Simulation summary

When YNi4Be intermetallic (space group P6/mmm, No. 191) is calculated with GGA-PBEsol, the density is 7.39 g/cm³ and the states at Fermi level is 0.68 per eV per atom.
When KMnO2 (space group Pmc21) is calculated with r2SCAN meta-GGA, the largest atomic moment is 3.17 μB, the magnetisation is 0.00 T and the lead of parallel spins over the best other order is -77 meV per magnetic atom.
When HP-SnPtLa is calculated with GGA-PBE, the density is 10.35 g/cm³, the cohesive energy is 5.38 eV/atom and the states at Fermi level is 0.32 per eV per atom.
When K2Sr(OH)2Se·6H2O (space group P4mm, No. 99) is calculated with r2SCAN+rVV10, harmonic, the lowest optical phonon at Γ (negative if imaginary) by r2SCAN is 51 cm⁻¹, the highest phonon at Γ without the LO shift by r2SCAN is 3821 cm⁻¹, the lowest phonon among the waves that double the cell (negative if imaginary) by r2SCAN is 26 cm⁻¹, the most imaginary phonon (negative, or 0 if there is none) by r2SCAN is 0 cm⁻¹, the top of the phonon spectrum by r2SCAN is 3822 cm⁻¹ and the mean phonon frequency by r2SCAN is 1015 cm⁻¹.
When the calcium cadmium iodide CaCdI4 (space group Cm, No. 8) is calculated with r2SCAN+rVV10, the density is 3.86 g/cm³, the energy above competing phases is 52 meV/atom and the cohesive energy is 2.79 eV/atom.
We ran r2SCAN+rVV10 on Be11C4N2 (space group Pm) and found that its computed band gap is 1.30 eV.
We ran GGA-PBE on NiMnFeF6 (space group P312) and found that its formation energy is -1.94 eV per atom.
When CsCu3O2 (space group P-3m1) is calculated with GGA-PBE, the density is 4.39 g/cm³, the energy above competing phases is -36 meV/atom and the cohesive energy is 3.66 eV/atom.